Task: estimate the r2SCAN+rVV10 result for Im-3m Nb (100) with a P41212 SiO2 (001) overlayer (remark: carriers leaked into the film; this method missed its lab check).
Answer: static dielectric constant ε⊥ of the film perpendicular to its plane 3.88

Task: estimate the r2SCAN+rVV10 result for Pnma ScAlO3 (100) with a Pm-3m TmAu (110) overlayer (remark: this method failed a lab check: work of separation).
Answer: work of separation W_sep 2.25 J/m²

Task: estimate the r2SCAN+rVV10 with HSE06 band edges result for Pmc21 AlGaN2(100) [wurtzite (11-20)] on P-4m2 AlGaAs2(112) [zincblende (110)].
Answer: Ev(film) - Ev(substrate) -1.82 eV and Ec(film) - Ec(substrate) 0.81 eV

Q: What does r2SCAN+rVV10 give for Ru (0001) on top of SiO2 (110) (rutile type) (remark: this method failed a lab check: a work of adhesion's change between two substrates)?
A: The work of separation W_sep is 1.33 J/m², the metal–substrate work of adhesion Wa (not exceeding 2σ_metal) is 1.33 J/m² and the contact angle θ is 126 deg.